Simulation summary

Task: estimate the LC-ωPBE-D3(BJ)/SMD//B3LYP-D4 result for the aqueous Ge(GeH3)2F-H + HF2⁻ reaction (Ge–H scission in a cluster model of Ge) (associative pathway, 3 additional explicit waters, etchant concentration 1 mol/L) (remark: this method missed its lab check; the change with temperature is unreliable; ωB97M-V's barriers for Ge and SiGe are far above those from measured etch rates).
Answer: lg(k/s⁻¹) per bond from Eyring theory at 80 °C and c(etchant) = 1 mol/L -7.7

Task: estimate the B3LYP-D4/C-PCM result for the first saddle point along the path for aqueous-phase Si–N cleavage by HF2⁻ in a Si(NH2)3–N(SiH3)2 cluster representing silicon nitride (3 further explicit waters, etchant at 1 mol/L, associative path; at this point: Si-F forms).
Answer: silicon–nitrogen separation along the bond to the leaving group 1.728 angstrom, imaginary frequency magnitude 106 cm-1, incipient Si–F bond length 2.375 angstrom and attack angle relative to the bond to the leaving group 79 deg

Q: What does PBE0-D3(BJ)//ωB97X-D3(BJ) give for gaseous NbF2Cl2 (name: dichlorodifluoroniobium) (remark: not checked against measurements; a ground state's spin is unsure)?
A: The adiabatic electron affinity (EA_a) is 1.88 eV and the anion VDE is 2.54 eV.

Q: What does HSE06 on r²SCAN geometries give for an In atom (neighbours O at 2.11, 2.12, 2.18 and 2.47 Å; H at 1.76 Å; nearest metal Zn at 3.30 Å; 1.76 Å from the defect) at an O vacancy holding two H (charge 0; as two H on metals; the missing O was bonded to 1 In, 1 Ga and 2 Zn; nearest metals Ga at 1.9 Å, Zn at 2.2 Å, In at 2.4 Å, Zn at 2.5 Å and Ga at 3.5 Å) in a-InGaZnO4 (cooling rate 3 K/ps) (remark: such values missed their lab check, which had only other elements; a learned potential made the glass)?
A: The C_Q (e²qQ/h) of ¹¹⁵In is 418 MHz and the EFG tensor asymmetry is 0.24.

Q: What does rev-vdW-DF2 give for the reaction CHC* → C2* + H* on Co/Si-terminated CoSi(100) (remark: not checked against measurements)?
A: The ΔE of reaction with adsorbates at infinite separation is 0.45 eV.

Task: estimate the ωB97M-V without VV10//ωB97X-D3(BJ) result for gaseous TMDSO (name: 1,1,3,3-tetramethyldisiloxane).
Answer: net dipole moment 0.89 D and static electronic polarizability (αxx + αyy + αzz)/3 15.5 Å3

Task: estimate the r²SCAN+rVV10 result for an I atom (in HfI3; bonded to Hf) of reacted HfI4 (split into HfI3 (on Ir and O) and I (on Ir)) on (2×2)-O_fcc/Ir(111) at θ_O = 0.25 (adsorbate coverage of 0.98 per nm²) (remark: other products may be lower).
Answer: I-Hf bond distance 2.75 angstrom and height relative to the topmost heavy atom of the surface before adsorption 4.1 angstrom

Task: estimate the r²SCAN on HSE06 geometries result for substitutional iron on the silicon site in α-quartz silicon(IV) oxide [P3221] (charge +1, spin 3/2, about C2 symmetry, nucleus: O with 1 Si at 1.66 Å and 1 Fe at 1.69 Å, 1.69 Å from the atom with the most spin, mean of 2 alike).
Answer: ¹⁷O NQCC -3.69 MHz and net spin within the atom's Voronoi cell 0.165 electrons

Task: estimate the HSE06 ΔSCF on r²SCAN+rVV10 geometries result for an F atom (bonded to Al of the surface; F-surface Al 1.68 Å) of reacted SF6 (split into F3S (on N) and 3 × F (on Al)) on clean AlN(10-10) surface (adsorbate coverage of 1.08 per nm²) (remark: its lab check passed, but had no case like this; other products may be lower).
Answer: F 1s BE (vs. E_vac of the adsorbate-free surface, one-point calibration to experiment) 688.55 eV

Task: estimate the r²SCAN+rVV10 result for Hf substituting for Zr at the 180° domain wall on (010) in ferroelectric orthorhombic (Pca2_1) Hf0.5Zr0.5O2 (wall propagation by O passage through the cation plane, tetragonal mode flipped with zero polar-layer shift (local Pbca stacking), (001)-layered cations, defect charge 0, located at (0.5, 0, 0.5) of the nonpolar prototype cell, areal defect density 1/(53 Å²)) (remark: not checked against measurements).
Answer: Ea for the wall step through the defect, easier direction 0.789 eV, barrier to the wall stepping through the defect in the less favourable direction 0.796 eV, overall migration barrier of the domain wall past the defect in the easier direction 0.791 eV, overall activation energy for the domain wall to cross the defect, harder direction 0.796 eV and pristine-wall migration barrier for the same area of wall 0.743 eV

Task: estimate the transition-state theory on rev-vdW-DF2//r²SCAN+rVV10 result for the reaction [C5H4N]* + Ru(EtCp)(dmpd) → dmpd* + [C5H4N]Ru(EtCp)* (Ru(EtCp)(dmpd) = (2,4-dimethylpentadienyl)(ethylcyclopentadienyl)ruthenium) at a full inhibitor layer of pyridine (bound by pyridine → C5H4N* + ½ H2; 4.5 per nm²) on bare TiN(100) (1.78 nm² cell, gas at 10 Pa) (remark: not checked against measurements; from a constrained structure, not a true saddle; the final products' energy is unknown; with estimated vibrations).
Answer: log10 of the site-normalized net reaction rate in s⁻¹ at 150 °C, with competing channels neglected -84.8, log10 of the site-normalized net reaction rate in s⁻¹ at 250 °C, with competing channels neglected -68.9 and log10 of the site-normalized net reaction rate in s⁻¹ at 350 °C, with competing channels neglected -58.1

Q: What does HSE06 on r²SCAN geometries give for an O atom (bonded to 3 Ga; 3.97 Å from the defect) at interstitial H (charge -1; as H on metal; nearest metals Ga at 1.6 Å, Ga at 2.1 Å, Ga at 2.8 Å, Ga at 2.8 Å and Ga at 3.5 Å) in a-Ga2O3 (remark: such values missed their lab check; a learned potential made the glass; usually not the lowest form at this charge)?
A: The ¹⁷O C_Q is 6.78 MHz.

Task: estimate the scalar-relativistic r²SCAN result for a free pair of neutral vanadium and platinum atoms (lowest electronic state obtained, classical binary collision, repulsive part of the potential only, vanadium on platinum at rest, incident energy in the lab frame) (remark: not checked against measurements).
Answer: nuclear stopping cross-section εn at an incident energy of 126 eV 170 eV Å², nuclear stopping cross-section εn at an incident energy of 378 eV 335 eV Å², nuclear stopping cross-section εn at an incident energy of 1261 eV 645 eV Å² and nuclear stopping cross-section εn at an incident energy of 3783 eV 1050 eV Å²

Task: estimate the PBEsol on r²SCAN+rVV10 geometries result for a perovskite SrTiO3 supercell of 4 formula units with 1 Ti replaced by Zn and another 2 by Ta (lowest-energy configuration found, zero stress, space group P1, pseudocubic axes with a ≤ b ≤ c) (remark: not checked against measurements).
Answer: average strontium Born charge along a 2.55 e, mean Born effective charge Z*bb of Sr 2.57 e, mean strontium Born dynamical charge along c 2.61 e, average tantalum Born charge along a 7.08 e, mean Born effective charge Z*bb of Ta 6.94 e and mean tantalum Born dynamical charge along c 7.07 e

Q: What does rev-vdW-DF2//r²SCAN+rVV10 give for the etch reaction LaF3(s) + 2 Hacac(g) → LaF(acac)2(g) + 2 HF(g) of bulk LaF3 [P-3c1] (remark: only r2SCAN+rVV10 has a lab check's verdict)?
A: The overall energy of reaction per atom etched is 3.45 eV.

Q: What does HSE06 on r²SCAN geometries give for an O atom (bonded to 1 In, 1 Ga and 2 Zn at 1.96 to 2.23 Å) in amorphous In-Ga-Zn oxide (In:Ga:Zn = 4:1:1) (defect-free, quenched sample 3) (remark: such values missed their lab check; a learned potential made the glass; the sign means little, as η is near 1)?
A: The ¹⁷O C_Q is 2.09 MHz.

Task: estimate the r²SCAN+rVV10 result for polar orthorhombic (Pca21) Hf0.5Zr0.5O2 with Al on 6.25% of the cation sites, compensating vacancies on 1.56% of the O sites and uncompensated vacancies on 3.12% of the O sites (stress-free, one quasi-random Hf15Zr15Al2O61 cell, single domain, axis 1 the long one and 3 along the polarization as counted from fluorite) (remark: not checked against measurements; uncertain, as one strain is very soft).
Answer: d33 -3.4 pm/V, d31 -4.2 pm/V, d32 -0.6 pm/V, d15 -5.5 pm/V and d24 10.3 pm/V

Q: What does r²SCAN+rVV10 give for silicon-doped tetragonal-phase Hf0.5Zr0.5O2 (P42/nmc), doping level 9.38% of cation sites (no applied stress, one SQS realization with cell contents Zr15Hf14Si3O64) (remark: not checked against measurements; the tetragonal cell is distorted, and is tetragonal only on average)?
A: The calculated bandgap energy (counting any defect levels) is 4.7 eV.

Task: estimate the r2SCAN result for a Zn atom (bonded to 4 O; 3.25 Å from the defect) at an O vacancy (charge 0; the missing O was bonded to 3 In and 1 Zn; nearest metals In at 1.9 Å, In at 2.2 Å, Zn at 2.3 Å, In at 2.3 Å and Zn at 3.2 Å) in amorphous 4:2:3 indium-gallium-zinc oxide (remark: not checked against measurements; a learned potential made the glass; it may ionize in a larger cell; with the core hole its sign may differ).
Answer: Zn 1s binding energy shift without final-state effects, relative to the Zn average in the defect-free film 0.24 eV and initial-state Zn 1s core-level binding energy shift relative to the same atom in the defect-free structure -0.04 eV

Task: estimate the PBE0-D3(BJ)//ωB97X-D3(BJ) result for gaseous IrH(PF3)4 (name: hydridotetrakis(trifluorophosphine)iridium) (remark: not checked against measurements).
Answer: IP_vert 9.36 eV, AIE 8.19 eV, adiabatic electron affinity (EA_a) 0.91 eV and anion VDE 3.87 eV

Task: estimate the transition-state theory on RPBE//r²SCAN+rVV10 result for the etch step CH3Cl(g) → CH3 (on 3 Cu) + Cl (on 3 Cu) (CH3Cl breaking its C-Cl bond) on bare Cu(111) (0.88 nm² cell) (remark: not checked against measurements).
Answer: log10 of the reaction rate per free site (s⁻¹) from the gas at 1 Torr and 25 °C -14.7, log10 of the reaction rate per free site (s⁻¹) from the gas at 1 Torr and 250 °C -6.8 and log10 of the reaction rate per free site (s⁻¹) from the gas at 1 Torr and 600 °C -2.4

Q: What does ωB97M-V/SMD//B3LYP-D4 with 12 explicit outer waters and a learned potential's vibrations give for the aqueous conversion of [CeF3(H2O)3] (octahedral, doublet) to [CeF3(H2O)4] (pentagonal bipyramidal, doublet) (H₂O(l) used to balance the equation) (remark: not checked against measurements; unsure by about 10 kJ/mol)?
A: The standard ΔG at 25 °C is 0.0 kJ mol⁻¹.

Q: What does r²SCAN+rVV10 give for the reaction HfCp(NMe2)3 → C11H22HfN3* + H* (by C-H scission; HfCp(NMe2)3 = (cyclopentadienyl)tris(dimethylamido)hafnium) at a full inhibitor layer of 1,2,4-triazole (bound by triazole → C2H3N3*; 2.7 per nm²), less one molecule per cell, on bare W(110) (1.48 nm² cell)?
A: The transition-state C–H distance (reacting atoms) is 1.58 angstrom, the transition-state H–W distance (reacting atoms) is 1.81 angstrom and the transition-state C–W distance (reacting atoms) is 2.30 angstrom.

Q: What does rev-vdW-DF2 give for *NH3 + *O → *NH2 + *OH on Ru(0001) (remark: this method missed its lab check)?
A: The activation energy Ea (reference: reactants adsorbed separately) is 1.15 eV.